DFT results

| compound | symmetry | functional | result |
|---|---|---|---|
| Fr2NaMnAs2 | Ibam | r2SCAN+rVV10 | Bader partial charge averaged over Fr sites 0.66 e; Bader partial charge averaged over Na sites 0.79 e; Bader partial charge averaged over Mn sites 0.83 e; Bader partial charge averaged over As sites -1.47 e |
| MnNi3Ga2 | P4/mmm | r2SCAN | Bader partial charge averaged over Mn sites 0.64 e; Bader partial charge averaged over Ni sites -0.42 e; Bader partial charge averaged over Ga sites 0.31 e |
| ZrTa5C5 | C2/m | r2SCAN | Bader partial charge averaged over Zr sites 1.98 e; Bader partial charge averaged over Ta sites 1.62 e; Bader partial charge averaged over C sites -2.02 e |
| LaTaNbGe2 | I-4m2 | r2SCAN | Bader partial charge averaged over La sites 1.49 e; Bader partial charge averaged over Ta sites 0.52 e; Bader partial charge averaged over Nb sites 0.55 e; Bader partial charge averaged over Ge sites -1.28 e |
| Sr2Mg6Zn3 | P-62m | r2SCAN | Bader partial charge averaged over Sr sites 1.33 e; Bader partial charge averaged over Mg sites 0.76 e; Bader partial charge averaged over Zn sites -2.41 e |
| Y2Pd3Cu2 | C2/m | r2SCAN | Bader partial charge averaged over Y sites 1.75 e; Bader partial charge averaged over Pd sites -0.93 e; Bader partial charge averaged over Cu sites -0.36 e |
| HgS2O6F2 | P-3 | r2SCAN+rVV10 | Bader partial charge averaged over Hg sites 1.35 e; Bader partial charge averaged over S sites 4.08 e; Bader partial charge averaged over O sites -1.34 e; Bader partial charge averaged over F sites -0.72 e |
| RuRh5Al6 | Immm | r2SCAN | Bader partial charge averaged over Ru sites -2.31 e; Bader partial charge averaged over Rh sites -2.06 e; Bader partial charge averaged over Al sites 2.10 e |
| Y3Ni8Ir | R-3m | r2SCAN | Bader partial charge averaged over Y sites 1.63 e; Bader partial charge averaged over Ni sites -0.43 e; Bader partial charge averaged over Ir sites -1.48 e |
| FrVCl3 | P63/mmc | r2SCAN+U+rVV10 | Bader partial charge averaged over Fr sites 0.89 e; Bader partial charge averaged over V sites 1.42 e; Bader partial charge averaged over Cl sites -0.77 e |
| NbRuAs | Pnma | r2SCAN | Bader partial charge averaged over Nb sites 1.23 e; Bader partial charge averaged over Ru sites -0.50 e; Bader partial charge averaged over As sites -0.73 e |
| In2GeS | I-42d | r2SCAN+rVV10 | Bader partial charge averaged over In sites 0.78 e; Bader partial charge averaged over Ge sites -0.56 e; Bader partial charge averaged over S sites -1.00 e |
| Sr2MnScSe5 | Cmc21 | r2SCAN+rVV10 | Bader partial charge averaged over Sr sites 1.52 e; Bader partial charge averaged over Mn sites 1.08 e; Bader partial charge averaged over Sc sites 1.80 e; Bader partial charge averaged over Se sites -1.18 e |
| C9H8MnO8 | P-1 | r2SCAN+rVV10 | Bader partial charge averaged over Mn sites 1.62 e; Bader partial charge averaged over H sites 0.44 e; Bader partial charge averaged over C sites 0.56 e; Bader partial charge averaged over O sites -1.28 e |
| CaPdCu4 | F-43m | r2SCAN | Bader partial charge averaged over Ca sites 1.34 e; Bader partial charge averaged over Pd sites -0.61 e; Bader partial charge averaged over Cu sites -0.18 e |
| Ba4Sr2Ca5 | Pbam | r2SCAN | Bader partial charge averaged over Ba sites 0.59 e; Bader partial charge averaged over Sr sites 0.29 e; Bader partial charge averaged over Ca sites -0.56 e |